| Crystal | Symmetry | System | Method | Strongest Raman line between 500 and 650 cm⁻¹ [cm⁻¹] | Scattering efficiency of the strongest Raman line between 500 and 650 cm⁻¹ [10⁻⁹ per cm and steradian] | Scattering efficiency of all the Raman lines between 500 and 650 cm⁻¹, longitudinal ones aside [10⁻⁹ per cm and steradian] | Share of the strongest Raman line between 500 and 650 cm⁻¹ in the spectrum's area [%] | Highest vibration at Γ, without the longitudinal shift [cm⁻¹] |
|---|---|---|---|---|---|---|---|---|
| KAl(CN2)2 | I-42d | window: 500 650 | r2SCAN | 561 | 2.5 | 4.5 | 1 | 2161 |